Crystal  Symmetry  Case  Theory  Remark  Result
chalcopyrite silver aluminum ditelluride  -  -  DFT-PBE  -  VRH shear modulus G 17.56 GPa; Hill-averaged Young's modulus 47.28 GPa; elastic constant C11 67.57 GPa; elastic constant C12 43.31 GPa; elastic constant C13 44.05 GPa
Au2HgSiTe4  I-42m, no. 121  -  DFT (r2SCAN)  -  formation energy -0.1 eV/atom
TaNbO5  Pm, no. 6  -  DFT-PBEsol  -  a-axis length 3.841 Å; b 3.855 Å; c 6.775 Å; theoretical density 6.096 g/cm³; nearest-neighbor distance averaged over all atoms 1.922 Å; lattice parameter β (conventional cell) 106.0 °
RuOS  Cmmm, no. 65  -  DFT-PBEsol  -  D(E) averaged from about 0.2 eV below to about 0.2 eV above EF 0.618 states/eV per atom
In3GaTe4  I-42m, no. 121  -  MACE-MPA-0 (machine-learned potential)  -  formation energy -0.3 eV/atom
Mn2PdZn  P4/mmm, no. 123  on the lattice of Mn2AuZn  DFT-PBE  -  nearest-neighbor distance averaged over all atoms 2.710 Å; average distance from the Pd site to its 14 nearest neighbors 2.903 Å
Hf3Nb3C4  P3m1  -  DFT-PBEsol  -  D(E) averaged from about 0.2 eV below to about 0.2 eV above EF 0.589 states/eV per atom
CuInSb  I4mm, no. 107  -  DFT (LDA)  doubtful  D(E) averaged from about 0.2 eV below to about 0.2 eV above EF 0.422 states/eV per atom; avg. Fermi velocity vF 8.559 10⁵ m/s